1. gaseous WO(OMe), name: methoxooxotungsten: binary-encounter-Bethe (BEB) theory on G0W0 levels//ωB97X-D3(BJ) (remark: not checked against measurements) electron-impact ionization rate coefficient (Maxwellian electrons, kT = 2 eV) 4.9e-16 m³/s, electron-impact ionization rate coefficient (Maxwellian electrons, kT = 3 eV) 3.3e-15 m³/s, electron-impact ionization rate coefficient (Maxwellian electrons, kT = 5 eV) 1.9e-14 m³/s, electron-impact ionization rate coefficient (Maxwellian electrons, kT = 10 eV) 8.8e-14 m³/s